First-principles data

At the vdW-DF2 level, HNEtMe adsorbed on bare Rh(111) (coverage 1.01 per nm², intact) shows a shortest bond length between an N atom of the adsorbate and an Rh atom of the surface of 2.29 angstrom.